Computed values

## TaWSi4 (P4/nmm, no. 129)
DFT (r2SCAN) results
shear modulus: 184 GPa
elastic modulus: 428 GPa

## ZrW2N4 (Pbcn, no. 60)
DFT (r2SCAN) results
shear modulus: 135 GPa
elastic modulus: 348 GPa

## CuNb2O6 (I222, no. 23)
r²SCAN+U results
shear modulus: 82 GPa

## TlMnBr3 (Cmcm, no. 63)
r²SCAN+U+rVV10 results
shear modulus: 14 GPa
elastic modulus: 37 GPa

## ThFe2Si2 (I4/mmm, no. 139)
DFT-PBEsol results
shear modulus: 93 GPa
elastic modulus: 236 GPa

## Si2BP (I-42d, no. 122)
DFT (r2SCAN) results
shear modulus: 106 GPa
elastic modulus: 247 GPa

## Y2Fe3Al (R-3m, no. 166)
DFT (r2SCAN) results
shear modulus: 56 GPa
elastic modulus: 137 GPa

## ReGe2 (C2/m, no. 12)
DFT (r2SCAN) results
shear modulus: 104 GPa
elastic modulus: 259 GPa

## Cu3Ga2AlO6 (P63/mcm, no. 193)
r²SCAN+U results
shear modulus: 69 GPa
elastic modulus: 183 GPa

## Zr3Tl (Pm-3m, no. 221)
r²SCAN+rVV10 results
shear modulus: 53.5 GPa
elastic modulus: 137 GPa

## Ca3YO4 (I4/mmm)
DFT (r2SCAN) results
shear modulus: 87 GPa
elastic modulus: 214 GPa

## Ba4Bi2Cd2O10(O2) (Amm2, no. 38)
r²SCAN+rVV10 results
shear modulus: 37 GPa
elastic modulus: 99 GPa

## TlGeTe2 (I4/mcm, no. 140)
r²SCAN+rVV10 results
shear modulus: 14 GPa
elastic modulus: 36 GPa

## Li2CaSi (Fm-3m, no. 225)
DFT (r2SCAN) results
shear modulus: 32 GPa
elastic modulus: 78 GPa

## PdS2 (P21/c)
r²SCAN+rVV10 results
shear modulus: 25 GPa
elastic modulus: 63 GPa

## RuGa3 (P42/mnm, no. 136)
DFT (r2SCAN) results
shear modulus: 71 GPa
elastic modulus: 178 GPa

## NaNi4O5 (R-3m)
DFT (r2SCAN) results
shear modulus: 83 GPa
elastic modulus: 214 GPa

## MgCdZn2As4 (P21, no. 4)
DFT (r2SCAN) results
shear modulus: 32 GPa
elastic modulus: 83 GPa

## Pt3AuIn7Sn (R3m)
r²SCAN+rVV10 results
shear modulus: 31 GPa
elastic modulus: 84 GPa

## Pt2Cu5Ge (Pbam)
DFT (r2SCAN) results
shear modulus: 53 GPa
elastic modulus: 144 GPa

## La5Ru4P4O6 (I4/mmm, no. 139)
DFT (r2SCAN) results
shear modulus: 46 GPa
elastic modulus: 117 GPa

## BaGeSi (Pmn21, no. 31)
DFT (r2SCAN) results
shear modulus: 20 GPa
elastic modulus: 50 GPa

## Y3CuO6 (P-1, no. 2)
r²SCAN+U results
shear modulus: 68 GPa
elastic modulus: 178 GPa

## NiZrS2 (P3m1, no. 156)
r²SCAN+rVV10 results
shear modulus: 60 GPa
elastic modulus: 155 GPa